Computed values

When a neutral scandium monovacancy in Al4ScN5 in #119 (50-atom supercell, referenced to the pure elements) is calculated with r²SCAN+D3(BJ)-ATM (remark: doubtful: it includes the strain energy of another functional's geometry), the defect formation energy is 8.87 eV.
When a neutral Zr-on-I antisite (site 2 of 2) in ZrRuI6 in P31m (24-atom cell, from the pure elements) is calculated with vdW-DF-cx (remark: doubtful: the cell isn't fully relaxed), the defect formation energy is 3.15 eV.
When a neutral Na-on-Bi antisite in NaSc2BiO6 in R3 (40-atom cell, from the pure elements) is calculated with SevenNet-0 (machine-learned potential), the defect formation energy is 4.12 eV.
We ran DFT-HSE06 on a neutral nickel monovacancy in AlNiPdTi in #216 (32-atom supercell, referenced to the pure elements) (remark: doubtful: it includes the strain energy of another functional's geometry) and found that its defect formation energy is 1.28 eV.
When a neutral oxygen monovacancy (next to 1 Mg and 3 Zn) in ZnCdMgO3 in #186 (48-atom supercell, referenced to the pure elements) is calculated with r²SCAN+D3(BJ), the defect formation energy is 4.93 eV.
We ran r²SCAN+rVV10 on a neutral selenium monovacancy in MoW3S6Se2 in #187 (36-atom supercell, referenced to the pure elements) and found that its defect formation energy is 2.80 eV.
We ran LAK on a neutral He interstitial in MgZnS2 in P-4m2 (under +1.5% of biaxial strain in the (001) plane, 32-atom cell, from the pure elements) (remark: doubtful: it includes the strain energy of another functional's geometry) and found that its defect formation energy is 0.69 eV.
When a neutral oxygen monovacancy (site 5 of 10) in TiHfSc4O10 in #8 (48-atom supercell, referenced to the pure elements) is calculated with BEEF-vdW (remark: doubtful: it includes the strain energy of another functional's geometry), the defect formation energy is 6.62 eV.